Calculated properties

We ran MVS on the (100) surface of Pd4Au3In2 [C2/m] (8.3 Å film) and found that its E_vac − EF is 4.48 eV.
When Mg3PdGa2Al3 [P-62m] is calculated with rev-vdW-DF2, the density of states N(E) averaged over approximately EF ± 0.2 eV is 0.350 states/eV per atom.
When the (010) surface of TiW [Cmme] (4.5 Å film) is calculated with r2SCAN, the E_vac − EF is 4.69 eV.
We ran HSE06 on Ge substituting for Cu in Cu2O [Pn-3m] (12.5% Ge) and found that its theoretical energy separation between the highest filled and lowest empty states is 0.000 eV.
When Ca2LaYAg2Te6 [C2/m] is calculated with MACE-MPA-0 (machine-learned potential), the mean atomic volume is 30.9 Å³/atom.
We ran HSE06 on a (100)-oriented Zr2Zn3 surface [P4/mbm] (9.7 Å thin film) and found that its E_vac − EF is 3.23 eV.
When a neutral Ca-site vacancy (V_Ca) (next to 5 Al and 2 Si) in Ca4Al3Si [Pmm2] (relative to the pure elements, supercell of 32 atoms) is calculated with HSE06 (remark: doubtful: it includes the strain energy of another functional's geometry), the ΔEf is 2.55 eV.
When Ga4Se3S [P-6m2] is calculated with B3LYP, the theoretical largest energy gap near the Fermi level is 2.038 eV and the theoretical energy separation between the highest filled and lowest empty states is 2.038 eV.
We ran LDA on Sc4MoAl3 [I4/mmm] and found that its density of states N(E) averaged over approximately EF ± 0.4 eV is 0.716 states/eV per atom.
When a Ba-on-La substitution (Ba_La) in LaPd4Al [Cmmm] (substituted fraction x = 1/6) is calculated with r2SCAN, the substitution energy is 1.21 eV.
We ran r2SCAN on a (010)-oriented ZrTaC2 surface [Pmmn] (9.1 Å thin film) and found that its theoretical VBM–CBM gap is 0.00 eV.
When Hf4TiSe10 [P-3m1] is calculated with rVV10 (remark: doubtful: the average over energy may be far from the value at the Fermi level itself, and can even change the other way), the density of states N(E) averaged over approximately EF ± 0.4 eV is 0.181 states/eV per atom.
When a (001)-oriented surface of indium orthotantalate (InTaO4) [C2/m] (13.2 Å thin film) is calculated with vdW-DF-cx, the theoretical direct gap Eg,dir is 2.889 eV.
We ran HSE12+SOC on a (100)-oriented YBiV2O8 surface [I-4m2] (3.6 Å thin film) (remark: doubtful: it includes the strain energy of another functional's geometry) and found that its surface energy γ is 0.47 J/m^2.
When Sr3PtAl3Sn2 [P-62m] is calculated with LDA, the density of states N(E) averaged over approximately EF ± 0.4 eV is 0.464 states/eV per atom.
When GaAl4As5 [I-4m2] is calculated with PBEsol, the polycrystalline P-wave velocity is 5.584 km/s, the shear sound speed (polycrystalline) is 3.164 km/s and the Debye temperature from elastic constants is 369.4 K.
When Mg substituting for Zn (10-fold site) in ZrCu2Zn10 [P-1] (1 in 20) is calculated with PBEsol, the density of states N(E) averaged over approximately EF ± 0.4 eV is 0.297 states/eV per atom.
When a (100)-oriented Zr4N3 surface [I4/mmm] (4.5 Å thin film) is calculated with LDA (remark: doubtful: it includes the strain energy of another functional's geometry), the surface energy γ is 1.97 J/m^2.
When a Sr-on-Ba substitution (Sr_Ba) in BaRh3Ge2 [P6/mmm] (substituted fraction x = 1/6) is calculated with PBEsol, the density of states N(E) averaged over approximately EF ± 0.4 eV is 0.364 states/eV per atom.
When a (100)-oriented surface of vanadium(IV) oxide (VO2) [P-1] (9.2 Å thin film) is calculated with PBEsol, the net magnetization is 0.33 μ_B/atom.
When a (101)-oriented Ta4CoP surface [P4/mcc] (7.7 Å thin film) is calculated with HSE06 (remark: doubtful: it includes the strain energy of another functional's geometry), the surface energy γ is 2.78 J/m^2.
When a 2D slab of HfS2Br2 [C2/m] (2 ML) is calculated with HSE12, the ionisation energy is 6.91 eV.
We ran HSE06 on a film with its surfaces parallel to the (100) planes of diiron trioxide (Fe2O3) (thickness of about 10 Å, with substitution of the outermost Fe by Co) (remark: doubtful) and found that its E_vac − E_CBM is 5.19 eV.
When Cu3AgAl3 [P1] is calculated with PBEsol, the bulk modulus K is 123 GPa.